Calculated properties

| Formula | Space group | Case | Theory | Remark | Surface energy γ [J/m2] |
|---|---|---|---|---|---|
| AsPSc2 (11-20) | R-3m | film thickness 5.6 Å | SCAN+rVV10 | doubtful: it includes the strain energy of another functional's geometry | 1.80 |
| BiIn2Sb (110) | I-42d | film thickness 7.0 Å | PET-OMAD-S (machine-learned potential) | - | 0.37 |
| HgSTe3Zn3 (010) | Amm2 | film thickness 17.0 Å | r2SCAN | - | 0.34 |
| In3Pd7 (110) | C2/m | film thickness 7.8 Å | HSE06 | doubtful: it includes the strain energy of another functional's geometry | 1.37 |
| Ta2VW3 (110) | P4/mmm | film thickness 8.9 Å | PBEsol | - | 3.09 |
| Mg4In5Ga | P-1 | (001) surface, 13.5 Å film | LDA | doubtful: it includes the strain energy of another functional's geometry | 0.72 |
| CaSi4Sr (100) | I-4m2 | film thickness 4.3 Å | r2SCAN+SOC | doubtful: it includes the strain energy of another functional's geometry | 0.91 |
| Ca2Hf3O8 (110) | C2/m | film thickness 16.4 Å | LDA | doubtful: it includes the strain energy of another functional's geometry | 1.32 |
| Co2Ti2Y (100) | I4/mmm | film thickness 12.3 Å | PBEsol | - | 2.01 |
| BiCl6CsMn (11-20) | P312 | film thickness 6.8 Å | HSE06 | - | 0.09 |
| Pd4Al | P213 | (001) surface, 13.2 Å film | EAM (force field) | - | 1.51 |
| B2Co2Hf (100) | I4/mmm | film thickness 5.1 Å | LDA | doubtful: it includes the strain energy of another functional's geometry | 3.71 |
| GaMgSc (10-10) | P6_3/mmc | film thickness 16.4 Å | MACE-MPA-0 (machine-learned potential) | - | 1.38 |
| AsSeY (010) | Pnma | film thickness 3.9 Å | PET-OMAD-S+D3(BJ) (machine-learned potential) | - | 1.05 |
| AlRh5Ti4 (110) | P4/mmm | film thickness 6.2 Å | PET-OMAD-S (machine-learned potential) | - | 2.02 |
| Cr2Si2Yb (100) | I4/mmm | film thickness 7.4 Å | r2SCAN | doubtful | 1.32 |